{"formula": "a-InGaZnO4 at a low density of 4.75 g/cm³", "case": "O atom (bonded to 2 In, 1 Ga and 1 Zn; 2.55 Å from the defect) at an O vacancy (charge +2; the missing O was bonded to 1 In, 1 Ga and 1 Zn; nearest metals Zn at 2.0 Å, In at 2.3 Å, Ga at 2.9 Å, Zn at 3.2 Å and Ga at 3.3 Å)", "xc": "r2SCAN", "remark": "such values missed their lab check; a learned potential made the glass", "oxygen-17 quadrupolar coupling C_Q [MHz]": -3.63, "electric-field-gradient (EFG) asymmetry η": 0.74}